{"compound": "Sc4SSe3Te2", "space_group": "R3m", "method": "rev-vdW-DF2", "calculated VBM–CBM gap [eV]": 0.4}